SnSi4CGe4 [Imm2] / PBE / formation energy 0.2 eV/atom
ordered VSe0.5S0.5 [P-6m2] / PBEsol (remark: not the ground state; doubtful: it includes the strain energy of another functional's geometry) / formation energy -0.7 eV/atom
Nd2O2Te [P-3m1] / MACE-MPA-0 (machine-learned potential) / formation energy -2.9 eV/atom
ordered TiNbSi1.5Ge0.5 [Pmm2] / PET-OMAD-S (machine-learned potential) / formation energy -0.5 eV/atom